monoclinic β-Ga2O3 (C2/m) with 8.33% of the Ga atoms replaced by Si (3.2×10²¹ cm⁻³), periodic array of neutral dopants, site beside 4 O, at the undoped r2SCAN lattice, no spin-orbit coupling
functional: LAK on r²SCAN geometries
remark: the same calculation in HSE06 missed its lab check
optical effective mass along a (undoped host with as many electrons in rigid bands): 0.614 m_e
optical effective mass along b (undoped host with as many electrons in rigid bands): 0.578 m_e
optical effective mass normal to a and b (undoped host with as many electrons in rigid bands): 0.570 m_e

BuPO3H2 adsorbed on Si0.5Ge0.5(100)-(2×1), with one H on each dimer atom, coverage 0.41 per nm², intact
functional: r²SCAN+rVV10
remark: one random arrangement of the alloy; at best metastable, as a reacted form is lower in r2SCAN+rVV10
shortest nonbonded distance from adsorbate H to surface H: 1.69 Å
largest change in P-O bond length on adsorption: -0.013 Å

Ru (space group #194), free-standing 1.17 nm thick (10-10) film, 10 atomic layers, both faces Ru-terminated and cut 0.78 Å above the next layer, with 8.7 N atoms/nm² adsorbed in an ordered layer on the top face
functional: PBEsol on rescaled r²SCAN geometries
remark: functionals differ widely on its moments
density of states at the Fermi level (per atom of the conductor): 1.17 states/(eV atom)

dissociative (e,2e) reaction of gas-phase RuH leading to H⁺ and atomic Ru
functional: r²SCAN-D4//ωB97X-D3(BJ)
remark: not checked against measurements; an atom's spin-orbit lowering may be too small
thermochemical threshold energy at 0 K: 16.31 eV

HfO2:Ce (Pca2₁, Ce on 12.5% of cation sites), (001) film at 0% biaxial strain, one quasi-random Hf28Ce4O64 cell, single domain, axis 1 the long one and 3 along the polarization as counted from fluorite
functional: DFT-PBEsol
remark: not checked against measurements
elastic constant C11: 359 GPa
elastic constant C22: 382 GPa
elastic constant C33: 376 GPa
elastic constant C23: 137 GPa
elastic constant C13: 122 GPa
elastic constant C12: 148 GPa

pristine surface of amorphous InGaZnO4, C atom (bonded to 2 H and 2 C) of intact adsorbed (3-dimethylaminopropyl)dimethylindium, coverage 0.86 per nm²
functional: PBEsol ΔSCF on r²SCAN+rVV10 geometries
remark: its lab check passed, but had no case like this; one small patch, and a learned potential made the glass; partly dissociated, with a bond stretched by over 18%; at best metastable, as a reacted form is lower
core-level C 1s binding energy (from the vacuum level of the adsorbate-free surface, calibrated to one measured line): 290.79 eV

a-InGaZnO (In:Ga:Zn = 1:1:2), O atom (bonded to 2 Ga and 2 Zn; 3.11 Å from the defect) at interstitial H (charge -1; as a hydroxyl; nearest metals Zn at 2.4 Å, Ga at 2.6 Å, Ga at 2.7 Å, Zn at 3.0 Å and Ga at 3.0 Å)
functional: DFT (r2SCAN)
remark: not checked against measurements; a learned potential made the glass; metals trap two of the electrons, and in HSE06 such forms are almost never as stable as charge +1; without the cell's charged background, about 0.2 eV higher per unit of positive charge; with the core hole its sign may differ
initial-state O 1s binding-energy shift (relative to its element's mean in the defect-free film): 1.22 eV
initial-state O 1s binding-energy shift (relative to the same atom without the defect): -0.01 eV

substitutional Ni on Al sites at the Σ5 (210)[001] STGB in L1₂ Al3Sc, 2.68 solute atoms per nm²
functional: r²SCAN + Landauer transport
remark: this method missed its lab check on pure metals' clean boundaries; may not be converged
specific resistance added to the clean boundary's: 0.92 fΩ m²
specific resistance: 2.46 fΩ m²
mean electron reflection probability: 58.6 %
Landauer conductance per area: 0.2385 ×10¹⁵ S/m²

gas-phase reaction Cr(CO)5(N2) → Cr(CO)4(N2) + CO
functional: ωB97M-V//PBE0-D3(BJ)
remark: this method missed its lab check
bond dissociation enthalpy at 298 K: 152.2 kJ/mol
Gibbs energy of reaction at 298 K and 1 bar: 102 kJ/mol
Gibbs energy of reaction at 500 K and 1 bar: 67 kJ/mol
Gibbs energy of reaction at 700 K and 1 bar: 32 kJ/mol

monoclinic ZrO2, (C_O–Ge_Zr) defect complex, charge -2, on the O site with 4 Zr at 2.15 to 2.27 Å
functional: DFT (r2SCAN)
remark: such values missed their lab check
initial-state O 1s binding-energy shift from the perfect crystal (one atom 3.1 Å from the defect's centre, the higher in value of 2 sorts there): -0.31 eV
initial-state O 1s binding-energy shift from the perfect crystal (one atom 3.3 Å from the defect's centre): -0.35 eV
initial-state O 1s binding-energy shift from the perfect crystal (mean over 2 atoms 3.5 Å from the defect's centre): -0.40 eV
initial-state O 1s binding-energy shift from the perfect crystal (one atom 3.7 Å from the defect's centre): -0.35 eV

single gas-phase pair of neutral V and Pb atoms, lowest electronic state found, classical scattering by the repulsive part of the potential, by centre-of-mass energy
functional: scalar-relativistic ωB97M-V
remark: not checked against measurements
momentum-transfer cross section (at 100 eV): 4.93 Å²
momentum-transfer cross section (at 300 eV): 3.02 Å²
momentum-transfer cross section (at 1000 eV): 1.64 Å²
momentum-transfer cross section (at 3000 eV): 0.882 Å²

cyclo[C(CH2CH3)(SiCl3)CHCHCHCH] adsorbed on Ni-terminated δ-Ni2Si(100) (axes b < a < c)
functional: rev-vdW-DF2
remark: this method missed its lab check on binding energies
harmonic free energy of adsorption at 10 Pa (200 °C): -0.51 eV
harmonic free energy of adsorption at 10 Pa (300 °C): -0.20 eV
harmonic free energy of adsorption at 10 Pa (400 °C): 0.11 eV